First-principles data

According to r2SCAN, a dilute Al solute in V3Se4 [C2/m] (remark: it replaces V; with a chemical potential of -1.92 eV for the replaced atom) has a solution energy relative to the elemental solute of -1.55 eV.
According to r2SCAN, an isolated Ir impurity in B2 ScAu (remark: it replaces Au; with a chemical potential of -1.28 eV for the replaced atom) has a solution energy relative to the elemental solute of -1.69 eV.
According to r2SCAN, an isolated Ti impurity in Hf3Ge2 [P4/mbm] (remark: it replaces Hf; with a chemical potential of -0.72 eV for the replaced atom) has a solution energy relative to the elemental solute of -0.57 eV.
At the r2SCAN level, an isolated Sn impurity in bcc Cr (remark: it replaces Cr) shows a solution energy relative to the elemental solute of 0.96 eV, a ΔH_sol at saturation of 0.96 eV and a relaxation volume ΔV_rel of 8.0 Å³ per solute atom.
According to r2SCAN, an isolated Bi impurity in kagome Fe3Sn2 (remark: it replaces Sn; with a chemical potential of 0.0 eV for the replaced atom) has a solution energy relative to the elemental solute of 0.65 eV.
According to r2SCAN, the dilute O_{C} defect in rock-salt TiC (remark: with a chemical potential of -0.93 eV for the replaced atom) has a solution energy relative to the elemental solute of -5.59 eV.
According to r2SCAN, an isolated Cu impurity in 3R-CaSi2 (remark: it replaces Si; with a chemical potential of -0.07 eV for the replaced atom) has a solution energy relative to the elemental solute of 1.10 eV.
At the r2SCAN level, an isolated Te impurity in beta1-Ni3Si (remark: it replaces Si; with a chemical potential of -1.75 eV for the replaced atom) shows a solution energy relative to the elemental solute of 0.79 eV.
According to r2SCAN, a dilute La solute in Sr2CoScAsO3 [P4/nmm] (remark: it replaces Sr; with a chemical potential of -2.55 eV for the replaced atom) has a solution energy relative to the elemental solute of -3.54 eV.
At the r2SCAN level, an isolated Ag impurity in Heusler Co2MnSi (remark: it replaces Co; with a chemical potential of -0.57 eV for the replaced atom) shows a solution energy relative to the elemental solute of 1.79 eV.
At the r2SCAN level, an isolated Cu impurity in KSbO3-type La3Ir3O11 (remark: it replaces Ir; with a chemical potential of -0.71 eV for the replaced atom) shows a solution energy relative to the elemental solute of 0.39 eV.
At the r2SCAN level, the dilute O_{B} defect in Mg2CoRh5B2 [P4/mbm] (remark: with a chemical potential of -1.53 eV for the replaced atom) shows a solution energy relative to the elemental solute of -0.21 eV.
According to r2SCAN, an isolated Nb impurity in α-MoSi2 [I4/mmm] (remark: it replaces Mo; with a chemical potential of -1.41 eV for the replaced atom) has a solution energy relative to the elemental solute of -1.19 eV.
At the r²SCAN+rVV10 level, a dilute Mo solute in SrMnBi2 [I4/mmm] (remark: it replaces Mn; with a chemical potential of -0.19 eV for the replaced atom) shows a solution energy relative to the elemental solute of 1.62 eV.
According to r2SCAN, an isolated Sb impurity in CaF2-type CoSi2 (remark: it replaces Si; with a chemical potential of -0.25 eV for the replaced atom) has a solution energy relative to the elemental solute of 1.48 eV.
At the r2SCAN level, an isolated Mo impurity in Zr5SiSb3 [P63/mcm] (remark: it replaces Si; with a chemical potential of -1.56 eV for the replaced atom) shows a solution energy relative to the elemental solute of 0.84 eV.
According to r2SCAN, an isolated La impurity in phi-Mn3Al10 (remark: it replaces Al; with a chemical potential of -0.1 eV for the replaced atom) has a solution energy relative to the elemental solute of 1.08 eV.
At the r2SCAN level, a dilute Sr solute in L12 Mn3Ge [Pm-3m] (remark: it replaces Mn; with a chemical potential of -0.05 eV for the replaced atom) shows a solution energy relative to the elemental solute of 3.09 eV.
According to r2SCAN, an isolated Y impurity in ZrFe4P2 [P42/mnm] (remark: it replaces Zr; with a chemical potential of -2.09 eV for the replaced atom) has a solution energy relative to the elemental solute of -2.13 eV.
According to r2SCAN, a dilute Ga solute in ScPdGe [P-62m] (remark: it replaces Ge; with a chemical potential of -1.11 eV for the replaced atom) has a solution energy relative to the elemental solute of -1.20 eV.
According to r²SCAN+rVV10, an isolated Si impurity in Eu3InO [Pm-3m] (remark: it replaces In; with a chemical potential of -1.59 eV for the replaced atom) has a solution energy relative to the elemental solute of -1.66 eV.
At the r2SCAN level, an isolated Mo impurity in δ-WN (remark: it replaces W; with a chemical potential of 0.0 eV for the replaced atom) shows a solution energy relative to the elemental solute of -0.64 eV.
At the r2SCAN level, an isolated As impurity in SrRh2Ga2 [Fddd] (remark: it replaces Ga; with a chemical potential of -1.39 eV for the replaced atom) shows a solution energy relative to the elemental solute of -1.76 eV.
According to r²SCAN+rVV10, an isolated Sc impurity in ordered InSb0.5As0.5 [P-4m2] (remark: it replaces In; with a chemical potential of -0.4 eV for the replaced atom) has a solution energy relative to the elemental solute of -1.38 eV.